First-principles data

At the r²SCAN + Boltzmann transport with a constant mean free path level, L12 Pt3Ga (r²SCAN geometry) (remark: not checked against measurements; the lattice has imaginary phonons at 295 K in one or more functionals) shows a three-axis-averaged transverse orbital Δρ/ρ(0) at Bℓ = 100 T nm (ℓ the mean free path) of 0.85 %, a three-axis-averaged transverse orbital Δρ/ρ(0) at Bℓ = 1000 T nm (ℓ the mean free path) of 32 %, a longitudinal orbital magnetoresistance Δρ/ρ at Bℓ = 100 T nm, averaged over three axes of 0.78 % and a longitudinal orbital magnetoresistance Δρ/ρ at Bℓ = 1000 T nm, averaged over three axes of 28 %.
At the r²SCAN + SOC + Boltzmann transport with a constant mean free path level, BaPd2As2 in No. 123 (r²SCAN geometry) (remark: not checked against measurements) shows a three-axis-averaged transverse orbital Δρ/ρ(0) at Bℓ = 100 T nm (ℓ the mean free path) of 0.68 %, a three-axis-averaged transverse orbital Δρ/ρ(0) at Bℓ = 1000 T nm (ℓ the mean free path) of 17 %, a longitudinal orbital magnetoresistance Δρ/ρ at Bℓ = 100 T nm, averaged over three axes of 0.15 % and a longitudinal orbital magnetoresistance Δρ/ρ at Bℓ = 1000 T nm, averaged over three axes of 3.0 %.
At the PBEsol + Boltzmann transport with a constant mean free path level, ScPtSi in Pnma (r2SCAN structure, axes b < a < c) (remark: not checked against measurements) shows a three-axis-averaged transverse orbital Δρ/ρ(0) at Bℓ = 100 T nm (ℓ the mean free path) of 2.1 %, a three-axis-averaged transverse orbital Δρ/ρ(0) at Bℓ = 1000 T nm (ℓ the mean free path) of 44 %, a longitudinal orbital magnetoresistance Δρ/ρ at Bℓ = 100 T nm, averaged over three axes of 1.3 % and a longitudinal orbital magnetoresistance Δρ/ρ at Bℓ = 1000 T nm, averaged over three axes of 23 %.
According to HSE06 + Boltzmann transport with a constant mean free path, Hf2Ag in No. 139 (r²SCAN geometry) (remark: not checked against measurements) has a three-axis-averaged transverse orbital Δρ/ρ(0) at Bℓ = 100 T nm (ℓ the mean free path) of 0.41 %, a three-axis-averaged transverse orbital Δρ/ρ(0) at Bℓ = 1000 T nm (ℓ the mean free path) of 20 %, a longitudinal orbital magnetoresistance Δρ/ρ at Bℓ = 100 T nm, averaged over three axes of 0.41 % and a longitudinal orbital magnetoresistance Δρ/ρ at Bℓ = 1000 T nm, averaged over three axes of 16 %.
According to LAK + Boltzmann transport with a constant mean free path, B2 HfRh (r²SCAN geometry) (remark: not checked against measurements; the lattice has imaginary phonons at 295 K in one or more functionals) has a three-axis-averaged transverse orbital Δρ/ρ(0) at Bℓ = 100 T nm (ℓ the mean free path) of 0.73 %, a three-axis-averaged transverse orbital Δρ/ρ(0) at Bℓ = 1000 T nm (ℓ the mean free path) of 21 %, a longitudinal orbital magnetoresistance Δρ/ρ at Bℓ = 100 T nm, averaged over three axes of 0.37 % and a longitudinal orbital magnetoresistance Δρ/ρ at Bℓ = 1000 T nm, averaged over three axes of 9.7 %.
At the PBEsol + Boltzmann transport with a constant mean free path level, Ir3Ge7-type molybdenum antimonide (r²SCAN geometry) (remark: not checked against measurements) shows a three-axis-averaged transverse orbital Δρ/ρ(0) at Bℓ = 100 T nm (ℓ the mean free path) of 2.9 %, a three-axis-averaged transverse orbital Δρ/ρ(0) at Bℓ = 1000 T nm (ℓ the mean free path) of 61 %, a longitudinal orbital magnetoresistance Δρ/ρ at Bℓ = 100 T nm, averaged over three axes of 1.7 % and a longitudinal orbital magnetoresistance Δρ/ρ at Bℓ = 1000 T nm, averaged over three axes of 25 %.
According to r²SCAN + SOC + Boltzmann transport with a constant mean free path, OsO2 (osmium dioxide) in No. 205 (r²SCAN geometry) (remark: not checked against measurements) has a three-axis-averaged transverse orbital Δρ/ρ(0) at Bℓ = 100 T nm (ℓ the mean free path) of 1.5 %, a three-axis-averaged transverse orbital Δρ/ρ(0) at Bℓ = 1000 T nm (ℓ the mean free path) of 50 %, a longitudinal orbital magnetoresistance Δρ/ρ at Bℓ = 100 T nm, averaged over three axes of 0.94 % and a longitudinal orbital magnetoresistance Δρ/ρ at Bℓ = 1000 T nm, averaged over three axes of 31 %.
At the r²SCAN + SOC + Boltzmann transport with a constant mean free path level, AuCu3-type YPt3 (r²SCAN geometry) (remark: not checked against measurements) shows a three-axis-averaged transverse orbital Δρ/ρ(0) at Bℓ = 100 T nm (ℓ the mean free path) of 0.74 %, a three-axis-averaged transverse orbital Δρ/ρ(0) at Bℓ = 1000 T nm (ℓ the mean free path) of 24 %, a longitudinal orbital magnetoresistance Δρ/ρ at Bℓ = 100 T nm, averaged over three axes of 0.48 % and a longitudinal orbital magnetoresistance Δρ/ρ at Bℓ = 1000 T nm, averaged over three axes of 23 %.